Simulation summary

Crystal & Case & Functional & Remark & Result \\
\hline
C-site O near the boundary between SiO$_{2}$ and polar-face 4H-SiC & SiO$_{2}$ on C-face 4H-SiC(000$\bar{1}$), interface 2, 3.6 Å deep in the 4H-SiC, site with 4 Si neighbours & HSE & one site in one model & net spin moment of the cell at charge +2 0.00 Bohr magnetons; shortest bond distance from the O atom, to a neighbouring Si, charge state +2 1.877 Å; net atomic charge on the O atom from IAO population analysis, charge state +2 -0.78 e \\
the reaction SiH3N(CH3)2* → SiH2N(CH3)2* + H* on Si-terminated NbSi2(10-12) precovered with 3.9 CH3O per nm² & 1.53 nm² cell & r²SCAN+rVV10//rev-vdW-DF2 & the same calculation in rev-vdW-DF2 missed its lab check on clean surfaces' barriers; the layer rearranges into a higher form than its reference, and a lower one may exist & E$_{a}$,app (from the gas-phase reactant) -1.14 eV; transition-state energy relative to that on the clean surface, both referenced to the gas phase 0.64 eV \\